Simulation summary

crystal & symmetry & system & functional & remark & substitution energy [eV] \\
\hline
Al₃As₂Sb & No. 1 & zinc substitutional on aluminum (site 4 of 6), 1 of 12 replaced & SevenNet-0 (machine-learned potential) & - & 0.21 \\
X1-lutetium oxyorthosilicate & - & tungsten substitutional on lutetium (site 2 of 2), 1 of 8 replaced & r2SCAN & - & 7.95 \\
Mg2SiTe4 & I-42m & As substituting for Te, 1 in 20 & WC & doubtful: it includes the strain energy of another functional's geometry & 1.26 \\
ScAlO3 perovskite & Pnma & Lu substituting for Sc, 1 in 8 & PBEsol & - & 0.04 \\
MgWPt₂ & No. 123 & lead substitutional on magnesium, 1 of 8 replaced & r²SCAN+SOC & doubtful & 2.09 \\
MgVO₃ & No. 63 & niobium substitutional on vanadium, 1 of 8 replaced & r²SCAN+rVV10 & - & 0.48 \\
ordered Cd₀.₃₇₅Zn₀.₆₂₅O & No. 156 & aluminum substitutional on zinc (site 5 of 5), 1 of 15 replaced & SOGGA & doubtful: it includes the strain energy of another functional's geometry & -3.44 \\
BaPd₅ & No. 191 & lanthanum substitutional on barium, 1 of 6 replaced & r²SCAN+D3(BJ)+SOC & doubtful: it includes the strain energy of another functional's geometry & -1.44 \\